Calculations on the C(Ge)–Vac(Ge) complex in diamond-cubic germanium (at the measured lattice, charge -2, spin 1, about Cs symmetry, nucleus: Ge with 4 Ge at 2.44 to 2.48 Å, 3.55 Å from the atom with the most spin) with HSE06 (remark: the isotropic part lacks core polarization) yield a smallest-magnitude principal value of the ⁷³Ge hyperfine tensor of -5.12 MHz, an intermediate-magnitude principal value of the ⁷³Ge hyperfine tensor of -5.24 MHz and a ⁷³Ge principal hyperfine coupling constant (largest in magnitude) of -9.11 MHz.